{"formula": "Ta₅Cr", "sg": "Cmmm", "case": "(100) face, t_film = 9.2 Å", "xc": "HISS+SOC", "remark": "doubtful: it includes the strain energy of another functional's geometry", "surface energy [J/m2]": 2.9}
{"formula": "Pt₂Au", "sg": "I4/mmm", "case": "(110) face, t_film = 5.9 Å", "xc": "MACE-MPA-0 (machine-learned potential)", "surface energy [J/m2]": 1.5}
{"formula": "InAlS₂", "sg": "I4/mcm", "case": "(100) face, t_film = 7.8 Å", "xc": "HSE06", "remark": "doubtful: it includes the strain energy of another functional's geometry", "surface energy [J/m2]": 0.1}
{"formula": "Y₂RuF₂", "sg": "I4/mmm", "case": "(100) face, t_film = 3.5 Å", "xc": "vdW-DF-C09", "remark": "doubtful: it includes the strain energy of another functional's geometry", "surface energy [J/m2]": 1.4}
{"formula": "Cs₂SrSn₂Se₄", "sg": "C2/m", "case": "(010) face, t_film = 8.5 Å", "xc": "SG4", "remark": "doubtful: the cells may differ in a second way, such as a distortion that only some of them made, so their differences needn't come from the stated change", "surface energy [J/m2]": 0.3}
{"formula": "Mg₄CuIn", "sg": "C2/c", "case": "(001) face, t_film = 9.9 Å", "xc": "MACE-MPA-0 (machine-learned potential)", "surface energy [J/m2]": 0.8}
{"formula": "BaTeI", "sg": "Immm", "case": "(010) face, t_film = 13.0 Å", "xc": "r2SCAN", "surface energy [J/m2]": 0.1}
{"formula": "MoNi₂Cu", "sg": "P4/mmm", "case": "(110) face, t_film = 3.7 Å", "xc": "SevenNet-0 (machine-learned potential)", "surface energy [J/m2]": 2.0}